Calculated properties

Task: estimate the r²SCAN-D4/SMD//B3LYP-D4 result for the aqueous oxidation of the Ge-Si bond of Ge(SiH3)2(OH)-SiH3 (a cluster model of SiGe) by HO2⁻ (3 further explicit waters, etchant at 1 mol/L, multistep oxidation) (remark: this method missed its lab check; the change with temperature is unreliable; ωB97M-V's barriers for Ge and SiGe are far above those from measured etch rates).
Answer: log10 of the reaction rate per bond in 1/s from the Eyring equation at 80 °C with 1 M etchant 8.2

Q: What does transition-state theory on ωB97M-V//r²SCAN+rVV10 give for the reaction O-VOCl2* + H2O → O-VOCl(OH)* + HCl (co-reactant's ligand exchange; following O-H* + VOCl3 → O-VOCl2* + HCl; the grafted V is bonded to one O of the surface) on α-cristobalite SiO2(101) with 4.9 Q3 silanols (single Si-OH) per nm² (in-plane supercell area 1.63 nm²) (remark: r2SCAN+rVV10 missed its lab check on barriers; the products lie above the transition state)?
A: The decadic logarithm of the rate per available site in 1/s, from the gas phase over the barrier, at 1 Torr and 100 °C is -0.3, the decadic logarithm of the rate per available site in 1/s, from the gas phase over the barrier, at 1 Torr and 200 °C is -0.1, the decadic logarithm of the rate per available site in 1/s, from the gas phase over the barrier, at 1 Torr and 300 °C is 0.1, the decadic logarithm of the rate per available site in 1/s, from the gas phase over the barrier, at 1 Torr and 400 °C is 0.2, the common logarithm of the rate constant in s⁻¹ for the adsorbed reactant to cross the barrier at 100 °C is 3.2 and the common logarithm of the rate constant in s⁻¹ for the adsorbed reactant to cross the barrier at 200 °C is 4.9.

Q: What does HSE06 ΔSCF on r²SCAN+rVV10 geometries give for an F atom (bonded to Al of the surface; 2.3 Å above the adsorbate-free surface's top heavy atom) of reacted WF6 (split into F4W (on Al and O) and 2 × F (on Al)) on pristine α-Al2O3(0001) (coverage 0.73 × 10¹⁴ cm⁻²) (remark: not checked against measurements; other products may be lower)?
A: The F 1s BE shift (reference: F attached to W in WF6 vapor) is -4.19 eV.

Q: What does r2SCAN give for lutetium-doped ZrO2 in the polar Pca2_1 phase, Lu on 12.5% of cation sites with compensating V_O on 3.12% of O sites (fully relaxed Zr28Lu4O62 supercell, one special quasi-random structure)?
A: The average low-frequency dielectric constant at constant strain is 29.0, the static dielectric tensor component ε_11 at fixed strain, with 1 along the long axis a is 22.5, the clamped static relative permittivity along b is 27.4 and the κ along the polar axis c (static, fixed strain) is 37.2.

Task: estimate the HSE06 on r²SCAN+rVV10 geometries result for a free-standing (112) slab of tetragonal (P42/nmc) Hf0.5Zr0.5O2 with 8 cation layers (hkl relative to a 3.6 Å × 3.6 Å × 5.2 Å cell, alternating Hf and Zr cation planes, each surface covered with 1 HF per 37 Å² cell) (remark: not checked against measurements).
Answer: parent-crystal ΔE vs. bulk monoclinic (P21/c) 124.8 meV per cation

Task: estimate the r2SCAN result for a Ga atom (bonded to 4 O at 1.83 to 1.86 Å) in low-density amorphous InGaZnO4 (5.53 g/cm³) (quenched sample no. 5, free of defects) (remark: such values missed their lab check; a learned potential made the glass).
Answer: ⁷¹Ga QCC (C_Q) -5.4 MHz and electric field gradient asymmetry parameter 0.16

Task: estimate the HSE06+D3(BJ) result for Cl on S's site with added H near the interface of amorphous HfO2 on monolayer MoS2 (1L-MoS2 side of interface 1, defect-interface separation 1.3 Å) (remark: one site in one model; not checked against measurements).
Answer: binding energy (positive if bound) relative to interstitial H 0.2 Å into the amorphous HfO2 (Fermi level at the VBM of monolayer MoS2) -0.12 eV and binding energy (positive if bound) relative to interstitial H 0.2 Å into the amorphous HfO2 (Fermi level at mid-gap of monolayer MoS2) -0.12 eV

Task: estimate the PBE0-D3(BJ)/SMD//B3LYP-D4 result for H3PO4-promoted Si–N hydrolysis of the silicon nitride model cluster Si(NHSiH3)(NH2)2-NHSiH3 in water (3 added explicit waters, c(etchant) = 1 mol/L, along the associative path) (remark: this method missed its lab check; in ωB97M-V/SMD it lies below a neighboring minimum, so is no barrier from that side).
Answer: TS3 Gibbs energy vs. free reactants (2 H transfers, 25 °C) -4.8 kJ/mol, free energy of the H-transfer transition state TS4 relative to the isolated reactants at 25 °C -35.1 kJ/mol and Gibbs energy of the hydrogen-transfer transition state TS5 referenced to infinitely separated reactants at 25 °C -27.0 kJ/mol

Q: What does r2SCAN give for an O atom (bonded to 3 In; to 4 In without the defect; 2.15 Å from the defect) at interstitial H (charge -1; as a hydroxyl; nearest metals In at 2.7 Å, In at 2.9 Å, In at 2.9 Å, In at 3.0 Å and In at 3.2 Å) in non-crystalline In2O3 (remark: not checked against measurements; a learned potential made the glass; the structure isn't a minimum in HSE06; it may ionize in a larger cell; metals trap two of the electrons, and in HSE06 such forms are almost never as stable as charge +1; includes a lasting rearrangement of the glass; without the cell's charged background, about 0.2 eV higher per unit of positive charge; with the core hole its sign may differ)?
A: The initial-state ΔBE(O 1s) vs. the O mean in the defect-free film is -0.60 eV and the change in the atom's initial-state O 1s binding energy on introducing the defect is -0.58 eV.

Q: What does r²SCAN+rVV10 give for the reaction NH2* + Hacac → acac* + NH3 (Hacac = acetylacetone (enol)) on (3 NH2 + 1 NH3) per 4 top Al atoms on AlN(0001) (in-plane cell area 1.00 nm²) (remark: not checked against measurements; the polar slab has an unscreened field)?
A: The reaction energy to the fully separated products, referenced to the separated reactants is 0.70 eV.

Task: estimate the ωB97M-V//ωB97X-D3(BJ) result for gaseous InF2I (name: difluoroiodoindium).
Answer: In 5s AO contribution to the excess-electron MO (optimized anion) 42 %, In 5p AO contribution to the excess-electron MO (optimized anion) 20 %, I 5p AO contribution to the excess-electron MO (optimized anion) 19 %, F 2p AO contribution to the excess-electron MO (optimized anion) 12 %, proportion of the additional electron's orbital in the relaxed negative ion not described by the free atoms' occupied shells 7 % and rms radius of the added electron's orbital at the anion equilibrium geometry 2.2 Å

Task: estimate the r²SCAN on HSE06 geometries result for a defect pair of a missing carbon atom and a germanium atom occupying a silicon lattice site (V_C–Ge_Si) in 4H-silicon carbide (4H polytype, charge +1, spin 1/2, on the hexagonal site of Si and the quasi-cubic site of C, about Cs symmetry, nucleus: C with 4 Si at 1.85 to 1.89 Å, 1.85 Å from the atom with the most spin, mean of 2 alike) (remark: in a test radical the isotropic part was over 25% off the all-electron value).
Answer: isotropic ¹³C hyperfine coupling constant 18.5 MHz and anisotropic ¹³C HFC A_aniso (A∥ = A_iso + 2A_aniso) 3.08 MHz

Task: estimate the PBEsol result for Dy-doped anatase TiO2 with 2 Dy substituting for Ti and 1 oxygen vacancy per 12 formula units (minimum-energy configuration among those examined, no residual stress, sp. gr. P1, anatase parent-cell axes (a ≤ b), monodomain at constant strain and 0 K) (remark: the same calculation in r2SCAN+rVV10 missed its lab check; the anatase cell is partly reconstructed; the cell is polar, so this may be a frozen ferroelectric's response).
Answer: average static dielectric constant 30.3, static dielectric constant ε_0 in the a direction 26.6, static dielectric constant along b 33.2 and c-axis static κ 31.0

Q: What does r²SCAN-D4//ωB97X-D3(BJ) give for the gas-phase dissociative electron attachment e⁻ + Ti(CH2SiMe3)Cl3 → Ti(CH2SiMe3)Cl2⁻ + Cl (remark: not checked against measurements)?
A: The thermochemical threshold E_th(0 K) is 2.98 eV.

Q: What does r²SCAN+rVV10//rev-vdW-DF2 give for the reaction Ni(CH3CH(CH3)NCHCNCH(CH3)CH3)(iPr-dad)* → Ni(iPr-dad)* + CH3CH(CH3)NCHCNCH(CH3)CH3* on Si-terminated NiSi2(111) (iPr-dad: 1,4-diisopropyl-1,4-diazabutadiene) (remark: the same calculation in rev-vdW-DF2 missed its lab check)?
A: The barrier height from the adsorbed reactant to the transition state is 1.13 eV.

Task: estimate the harmonic transition-state theory on r²SCAN+rVV10//rev-vdW-DF2 result for Co(PF3)4* dissociation into Co(PF3)3* and PF3* on the Co/Si-terminated CoSi(100) surface (remark: the same calculation in rev-vdW-DF2 missed its lab check on barriers; the path may rise further; only an estimate, as no saddle converged; the slab's lower magnetic state isn't used).
Answer: log10 of the forward rate constant in s⁻¹ at 200 °C 10.0, log10 of the forward rate constant in s⁻¹ at 300 °C 10.2, log10 of the forward rate constant in s⁻¹ at 400 °C 10.4 and log10(k_rev/s⁻¹) at 300 °C, per site at unit coverages -13.7

Q: What does PBEsol give for a single Ru self-diffusion hop by the vacancy mechanism in hexagonal ruthenium metal (P63/mmc) (2.64 Å hop along (0.33, 0.67, 0.5) in fractional coordinates) (remark: not checked against measurements)?
A: The migration barrier is 2.44 eV.

Q: What does ωB97M-V//ωB97X-D3(BJ) give for the gas-phase dissociation InMePh⁺ → InPh + CH3⁺ (remark: not checked against measurements)?
A: The dissociation energy at 0 K is 5.05 eV.

Q: What does DD-PBE0 give for oxygen interstitial (O_i) in amorphous Ga2O3 (where at net charge 0 the defect is a peroxide dumbbell, its two O ends bound to Ga at 1.97/1.98 Å and 1.94/1.95 Å respectively) (remark: a learned potential made the glass; not checked against measurements, and a related check on crystals missed; one site in one model)?
A: The transition level (0/2−) below E_c is 2.08 eV and the transition level (0/2−) above E_v is 2.80 eV.

Q: What does r2SCAN give for the Mo_Cu-H_i pair in cubic copper (Fm-3m) (108-site cell, d_pair = 4.04 Å, 1 host neighbor in common, CN(H–Cu) = 6) (remark: not checked against measurements)?
A: The E_bind (> 0 attractive, < 0 repulsive) is 0.049 eV.

Task: estimate the rev-vdW-DF2//r²SCAN+rVV10 result for the etch step (*Si)SiF3 + HCl(g) → *SiH + SiClF3(g) (HCl breaking the last Si-Si back bond; once the site has reacted with 2 F2) on Si(100)-(2×1), with one F on each dimer atom (1.18 nm² cell) (remark: not checked against measurements).
Answer: energy of adsorption before reaction (negative = favourable) -0.13 eV

Q: What does r2SCAN give for interstitial carbon (C_i) in paratellurite (tellurium dioxide) (remark: the spin is unsure; a lower state may be missing)?
A: The number of unpaired electrons in the +4 charge state is 0.0, the number of unpaired electrons in the +2 charge state is 0.0, the number of unpaired electrons in the 0 charge state is 0.0 and the number of unpaired electrons in the -1 charge state is 1.

Q: What does r²SCAN + T-matrix and Boltzmann transport give for a ruthenium atom occupying a gallium lattice site (Ru_Ga) in zincblende gallium(III) arsenide (F-43m) (+1 charge state, 1 × 10²⁰ defects per cm³, excluding phonon scattering by free carriers) (remark: this method missed its lab check on dopants that give free carriers; the defect's scattering is probably a little low)?
A: The mean phonon-defect scattering rate at 0.5 THz (force-constant perturbation only) is 0.0063 ns⁻¹, the mean phonon-defect scattering rate at 1 THz (force-constant perturbation only) is 0.11 ns⁻¹, the mean phonon-defect scattering rate at 1.5 THz (force-constant perturbation only) is 1.0 ns⁻¹, the mean phonon-defect scattering rate at 2 THz (force-constant perturbation only) is 7.0 ns⁻¹, the mean phonon-defect scattering rate at 3 THz (force-constant perturbation only) is 17 ns⁻¹ and the mean phonon-defect scattering rate at 4 THz (force-constant perturbation only) is 4.0 ns⁻¹.

Task: estimate the optB88-vdW//rev-vdW-DF2 result for the reaction WO(OH)* + H* → WO* + H2O* on Si-terminated tetragonal WSi2(112) (remark: this method puts whole depositions too far uphill).
Answer: reaction energy at infinite separation of the adsorbed species 1.36 eV

Q: What does LAK + defect scattering theory give for substitutional palladium (Pd_Ag) in cubic elemental silver (Fm-3m)?
A: The residual resistivity per atomic percent in the dilute limit is 0.357 μΩ cm per at.%.

Task: estimate the transition-state theory on ωB97M-V//r²SCAN+rVV10 result for the reaction O-H* + Hf(NMe2)4 → O-Hf(NMe2)3* + HNMe2 (Hf(NMe2)4 = tetrakis(dimethylamido)hafnium) on hydroxylated monoclinic ZrO2(-111), with 4.5 bridging OH per nm² (1.33 nm² cell, gas at 10 Pa) (remark: r2SCAN+rVV10 missed its lab check on sticking probabilities).
Answer: lg(k_rev/s⁻¹), T = 250 °C 5.8 and log10 of the reactive sticking coefficient at 250 °C 0.0

Task: estimate the r²SCAN+rVV10 result for Ta on Mo's site in 2H-MoTe2 (P63/mmc).
Answer: QTAIM charge of the Ta atom with the defect in the -1 charge state 1.27 e

Task: estimate the non-spin-polarized r²SCAN+rVV10//rev-vdW-DF2 in VASP result for the reaction cyclo[CH2CH2CH2CH2CH2CH2CHCH]* → cyclo[CH2CH2CH2CHCH2CH2CHCH]* + H* on IrAl(110) (remark: the same calculation in rev-vdW-DF2 missed its lab check; these minima needn't be the lowest).
Answer: ΔE‡_fwd relative to the local minimum adjoining the TS on the reactant side 0.761 eV and activation energy for the back reaction from the local minimum just after the saddle point 0.328 eV

Task: estimate the ωB97M-V/SMD//B3LYP-D4 with no outer waters and a literature proton hydration energy result for the reaction [Hf(OH)4(H2O)2] + C2F3O2⁻ + H⁺ ⇌ [Hf(C2F3O2)(OH)3(H2O)2] + H2O in aqueous solution (ligand, in any protonation state: trifluoroacetate) (remark: not checked against measurements, and ωB97M-V/SMD's mean absolute error on binding constants is 8.1 log units).
Answer: log K_eq at 25 °C 6.3 and standard reaction Gibbs energy at 25 °C -35.7 kJ/mol

Task: estimate the RPBE + transition-state theory with r²SCAN vibrations result for the surface monovacancy on fcc Al(210) (bulk-truncated surface) (remark: the same calculation in r2SCAN missed its lab check on pure metals' adatoms; this ideal face wouldn't be stable in equilibrium).
Answer: log10[D_d (cm²/s)] along [001] at T = 300 °C -6.2

Task: estimate the CCSD(T) with measured sublimation enthalpies and rev-vdW-DF2's formation energy of the solid result for the reaction Ru(chd)(CO)3(g) + 6 AlH3(N(CH3)3)(g) → RuAl6(s) + C6H6(g) + 6 N(CH3)3(g) + 3 CO(g) + 10 H2(g) (chd: 1,3-cyclohexadiene).
Answer: reaction enthalpy at 298 K 0.06 eV

Q: What does r²SCAN-D4//ωB97X-D3(BJ) give for the gas-phase ion-pair formation e⁻ + SnMeI2 → SnI2⁻ + CH3⁺ + e⁻ (remark: not checked against measurements)?
A: The thermochemical threshold E_th(0 K) is 9.23 eV.